{"compound": "bare Ru(0001) vs. a-SiO2 (4.1 OH/nm²)", "system": "initial uptake of (2,4-dimethylpentadienyl)(ethylcyclopentadienyl)ruthenium after the inhibitor butylphosphonic acid (100 Pa; a full layer wherever it stays), precursor at 10 Pa", "method": "transition-state theory on rev-vdW-DF2//r2SCAN+rVV10 (no better than guessing on published processes)", "remark": "this method missed its lab check on sticking probabilities; first steps on ideal surfaces, not a film's selectivity; one patch of a glass that a learned potential made; the slab has a lower form; this approach missed its lab check on selectivity; uptake on Ru(0001) may be too low; uptake on SiO2 is rough", "log10(R_Ru(0001)/R_SiO2) for uptake at 150 °C": -66.8}